Computed values

Bi2InCrO6 (P21/c); r2SCAN+U; elastic constant (C46) -1.1 GPa
Mg8CuAu2 (C2/m); DFT-r2SCAN; elastic constant (C11) 86.4 GPa; elastic constant (C12) 34.9 GPa; elastic constant (C13) 33.3 GPa; elastic constant (C22) 119 GPa; elastic constant (C23) 48.5 GPa; elastic constant (C33) 94.2 GPa
LiSb3O4Br2 (Amm2); DFT-r2SCAN; elastic constant (C44) 19.1 GPa; elastic constant (C55) 15.0 GPa; elastic constant (C66) 21.8 GPa
Nb2Te2Se (C2/m); DFT-r2SCAN; elastic constant (C46) -23.3 GPa
Cu6AuZn2 (C2/m); DFT-r2SCAN; elastic constant (C44) 77.7 GPa; elastic constant (C55) 40.3 GPa; elastic constant (C66) 71.0 GPa; elastic constant (C15) 20.4 GPa; elastic constant (C25) 1.2 GPa; elastic constant (C35) -20.7 GPa
Ba2Zn2Ge (C2/m); DFT-r2SCAN; elastic constant (C44) 21.0 GPa; elastic constant (C55) 16.5 GPa; elastic constant (C66) 15.4 GPa; elastic constant (C15) -3.3 GPa; elastic constant (C25) 2.8 GPa; elastic constant (C35) -5.2 GPa
MgTi2 (Cmcm); DFT-r2SCAN; elastic constant (C11) 180 GPa; elastic constant (C12) 40.3 GPa; elastic constant (C13) 24.6 GPa; elastic constant (C22) 133 GPa; elastic constant (C23) 38.6 GPa; elastic constant (C33) 179 GPa
MgHfZnIn (Pmmm); DFT-r2SCAN; elastic constant (C44) 66.1 GPa; elastic constant (C55) 65.3 GPa; elastic constant (C66) 74.4 GPa
Y4GeTe2S (P2/m); r2SCAN+rVV10; elastic constant (C46) 21.9 GPa
In2CrTeO8 (Cmmm); DFT-r2SCAN; elastic constant (C44) 50.3 GPa; elastic constant (C55) 129 GPa; elastic constant (C66) 31.8 GPa
LaSe2F (Pm); r2SCAN+rVV10; elastic constant (C11) 50.4 GPa; elastic constant (C12) 24.5 GPa; elastic constant (C13) 35.3 GPa; elastic constant (C22) 108 GPa; elastic constant (C23) 36.3 GPa; elastic constant (C33) 54.3 GPa
NdNiIn4 (Cmcm); DFT-r2SCAN; elastic constant (C44) 29.3 GPa; elastic constant (C55) 51.2 GPa; elastic constant (C66) 38.5 GPa